Q: What does r²SCAN ΔSCF on r²SCAN+rVV10 geometries give for a surface Hf atom (bonded to 6 O, and to O of the adsorbate; 1.6 Å below the adsorbate-free surface's top heavy atom; one of 2 alike) beside the adsorbed product of the step O-Si(OEt)3* + H2O → O-Si(OH)(OEt)2* + EtOH (earlier: Si(OEt)4 binds at O-H and loses OEt as EtOH) on surface-hydroxylated m-HfO2(-111) (2.3 OH_t and 2.3 OH_br per nm²) (0.76 nm⁻² coverage) (remark: its lab check passed, but had no case like this; the product may have lower forms; less sure for a transition metal in a compound)?
A: The ΔEB(Hf 4f7/2) relative to the substrate line is 0.19 eV, the Hf 4f7/2 core-level shift excluding final-state screening, relative to the same line of the substrate is 0.05 eV and the screening component of the substrate-referenced hafnium 4f7/2 binding-energy shift is 0.14 eV.